PET-OMAD-S (machine-learned potential) gives CuZnHgBSe4 in I-4 a Voigt–Reuss–Hill shear modulus of 28.74 GPa, a polycrystalline Young's modulus (Hill) of 76.00 GPa, a C11 of 100.8 GPa, a C12 of 62.26 GPa, a C13 of 58.23 GPa and a C33 of 86.16 GPa.

BEEF-vdW gives PtSn2Se6 in P-3m1, trigonal (on the lattice of Sn2PtS6) a Voigt–Reuss–Hill shear modulus of 18.83 GPa, a polycrystalline Young's modulus (Hill) of 49.02 GPa, a C11 of 137.0 GPa, a C12 of 46.47 GPa and a C13 of 19.66 GPa.

rev-vdW-DF2 predicts that beta-tin monoselenide has a Voigt–Reuss–Hill shear modulus of 19.18 GPa, a polycrystalline Young's modulus (Hill) of 48.84 GPa and a Poisson's ratio (Voigt–Reuss–Hill average) of 0.274. Experimentally, SnSe (Pnma) has a Young's modulus of 26.4 GPa (ultrasonic pulse echo). Experimentally, SnSe (α, Pnma) has a shear modulus of 16 GPa and a Poisson's ratio of 0.22.

r2SCAN meta-GGA gives K3ClBr2 in P-3m1 a Voigt–Reuss–Hill shear modulus of 9.19 GPa, a polycrystalline Young's modulus (Hill) of 23.34 GPa, a C11 of 28.50 GPa, a C12 of 9.09 GPa and a C13 of 13.07 GPa.

DFT (PBEsol) predicts that CN in Pnnm, orthorhombic has a Voigt–Reuss–Hill shear modulus of 336.4 GPa, a polycrystalline Young's modulus (Hill) of 767.3 GPa, a Poisson's ratio (Voigt–Reuss–Hill average) of 0.141, an aggregate compressional wave velocity V_P of 15.12 km/s and a polycrystalline shear wave velocity of 9.777 km/s.

PET-OMAD-S (machine-learned potential) predicts that ZnBa2AsSb in Cmc21, orthorhombic has a Voigt–Reuss–Hill shear modulus of 18.49 GPa, a polycrystalline Young's modulus (Hill) of 46.37 GPa, a Poisson's ratio (Voigt–Reuss–Hill average) of 0.254, an aggregate compressional wave velocity V_P of 3.236 km/s, a polycrystalline shear wave velocity of 1.858 km/s and a Debye temperature Θ_D from the average sound velocity of 191.0 K.

DFT-LDA gives Ge5C3 in P-43m a Voigt–Reuss–Hill shear modulus of 99.76 GPa, a polycrystalline Young's modulus (Hill) of 242.6 GPa, a C11 of 241.8 GPa, a C12 of 92.76 GPa, a C44 of 121.3 GPa and a Poisson's ratio (Voigt–Reuss–Hill average) of 0.216.

PET-OMAD-S (machine-learned potential) predicts that Mo5V4Al in P4/mmm, tetragonal has a Voigt–Reuss–Hill shear modulus of 47.16 GPa, a polycrystalline Young's modulus (Hill) of 131.3 GPa, a C11 of 295.9 GPa, a C12 of 151.2 GPa, a C13 of 167.8 GPa and a C33 of 254.3 GPa.